| Formula | Symmetry | System | Theory | Remark | Result |
|---|---|---|---|---|---|
| interstitial O in a non-crystalline In-Ga-Zn mixed oxide (In:Ga:Zn = 2:1:3 by moles of metal) | - | at a site where it rests at charge 0 as a peroxide ion, with O bonded to Zn at 1.90 Å, Zn at 2.05 Å, and O bonded to Zn at 2.08 Å, Zn at 2.12 Å, In at 2.14 Å | r2SCAN | a learned potential made the glass; not checked against measurements, and a related check on crystals missed; one site in one model | (0/2−) transition level above the valence band 0.27 eV |
| Al_W in free-standing monolayer 2H-WSe2 | - | - | dielectric-dependent range-separated hybrid r2SCAN | such values missed their lab check | (+/0) donor level above the valence band 0.27 eV; donor ionization energy (+/0) 2.30 eV; charge-state transition energy E(+1/0) on the absolute vacuum scale -5.49 eV; acceptor ionization energy (0/−) 1.38 eV; (0/−) acceptor level below the conduction band 1.20 eV; charge-state transition energy E(0/-1) on the absolute vacuum scale -4.39 eV |
| wurtzite CdSe | P63mc | N on Se's site | DD-RSH-CAM | spin-orbit coupling matters here, and is left out; a charge may not be stable; a lower state may be missing; this method missed its lab check | (3+/2+) triple donor level above the valence band 0.11 eV; (3+/2+) triple donor level below the conduction band 1.99 eV; (2+/0) transition level above the valence band 0.25 eV; (2+/0) transition level below the conduction band 1.85 eV |
| alpha-aluminium oxide | - | C interstitial (C_i) | HSE06 | a lower state may be missing; the host's gap may be too narrow; this method missed its lab check | (4+/2+) transition level above the valence band 3.32 eV; (4+/2+) transition level below the conduction band 4.79 eV; (2+/0) transition level above the valence band 4.62 eV; (2+/0) transition level below the conduction band 3.49 eV; acceptor ionization energy (0/−) 4.87 eV; (0/−) acceptor level below the conduction band 3.24 eV |
| added Sr atom in a-SiO2 | - | ground-state site in each structural model, averaged over models | DD-PBE0 on r2SCAN geometries | not checked against measurements; a learned potential made the glass | (2+/0) transition level above the valence band 6.99 eV |
| 2H-MoS2 | P63/mmc | Li on Mo's site | DD-RSH-CAM | - | acceptor ionization energy (0/−) 0.15 eV; (0/−) acceptor level below the conduction band 1.31 eV |
| gallium antimonide | - | C interstitial (C_i) | r2SCAN+rVV10 with HSE06 band edges | an unsure finite-size correction; a lower state may be missing; spin-orbit coupling matters here, and is left out; not converged with the cell's size | (+/0) donor level above the valence band 0.15 eV; donor ionization energy (+/0) 0.73 eV; acceptor ionization energy (0/−) 0.65 eV; (0/−) acceptor level below the conduction band 0.23 eV |
| CuAu-ordered Ga0.5Al0.5As | - | Bi substituting for Ga (Bi_Ga), ordered phase of the alloy | G0W0@r2SCAN + r2SCAN relaxation energies | spin-orbit coupling matters here, and is left out; a charge may not be stable; not converged with the cell's size; not checked against measurements | (2+/+) double donor level above the valence band 0.40 eV |